Computed values

Within r²SCAN, HMgPSr (space group R-3m) is found to have an effective mass of electrons in the (001) plane of 0.91 m0 and an electron effective mass along the c axis of 3.0 m0.